Calculated properties

At the LC-ωPBE-D3(BJ)/SMD//B3LYP-D4 level, aqueous-phase scission of the zirconium–oxygen bond in Zr(OH)2F-OZr(OH)3 (a molecular model for ZrO2) by H3PO4 (pathway with the entering group first bound to the metal, at 1 M etchant with 3 more explicit waters) (remark: this method missed its lab check; the change with temperature is unreliable; the metal has fewer neighbors than in many solids, so may react far more easily than its film; the metal may hold too few waters; ωB97M-V's barriers on metals are below measured ones; forms with a further bridge, which can be much lower, were left out) shows a per-bond log10 TST rate (rate in s⁻¹) for 1 M etchant at T = 80 °C of 5.7 and a per-bond log10 TST rate (rate in s⁻¹) for 1 M etchant at T = 160 °C of 7.0.

According to ωB97M-V/C-PCM//B3LYP-D4, the aqueous cleavage of the Si-Si bond of Si(OH)3-Si(OH)3 (a cluster model of silicon) by water (in neat water with 3 additional explicit waters, associative route) (remark: this method missed its lab check; the change with temperature is unreliable) has a lg(k/s⁻¹) per bond from Eyring theory in pure H2O at 80 °C of -5.9 and a lg(k/s⁻¹) per bond from Eyring theory in pure H2O at 160 °C of -4.3.

According to PBE0-D3(BJ)/SMD//B3LYP-D4, the aqueous oxidation of the Si-H bond of Si(SiH3)(CH3)(OH)-H (a cluster model of silicon with carbon) by peracetic acid (3 extra explicit H2O, [etchant] = 1 M, multistep oxidation pathway) (remark: this method missed its lab check; the change with temperature is unreliable) has a per-bond log10 TST rate (rate in s⁻¹) for 1 M etchant at T = 80 °C of -3.2.

At the PBE0-D3(BJ)/SMD//B3LYP-D4 level, the aqueous cleavage of the Si-O bond of Si(CH3)(OH)2-OSiH3 (a cluster model of a low-k organosilicate) by OH⁻ (2 further explicit waters, etchant at 1 mol/L, associative path) (remark: this method missed its lab check; the change with temperature is unreliable) shows a per-bond log10 TST rate (rate in s⁻¹) for 1 M etchant at T = 80 °C of 3.8.